Computed values

## silanol-terminated SiO2 (α-cristobalite, (101) face) with 4.9 single ≡Si–OH sites per nm², surface O atom (bonded to H and Si, and to Ge of the adsorbate; donating an H bond to O; 0.3 Å below the adsorbate-free surface's top heavy atom) beside intact adsorbed GeH2, coverage 0.61 × 10¹⁴ cm⁻²
r2SCAN ΔSCF on r2SCAN+rVV10 geometries results
remark: its lab check passed, but had no case like this; at best metastable, as a reacted form is lower
O 1s core ionization energy (relative to the vacuum level of the surface with no adsorbate, calibrated using one experimental peak): 539.36 eV
O 1s binding energy shift relative to the substrate peak: 1.39 eV
O 1s CLS in the initial-state approximation, relative to the substrate peak: 1.32 eV
final-state term of ΔE_B(O 1s) relative to the substrate peak: 0.07 eV